First-principles data

[optB88-vdW] AgCu2Al3(100) slab (C2), 9.1 Å thick film: work function = 4.4 eV